C15 TaV2 in Fd-3m; HSE06 (remark: without LO-TO splitting); highest-frequency Γ mode without LO–TO splitting: 320 1/cm
CdZr₂ in I4/mmm; PBEsol; formation energy: -0.15 eV atom⁻¹